DFT results

According to PBEsol+DMFT, FePt3Ni12 (P4/mmm) (at 6 GPa) has a max. long-lived d moment (PM state) of 2.534 μ_B and a maximum instantaneous local moment of a d shell of 2.752 μ_B.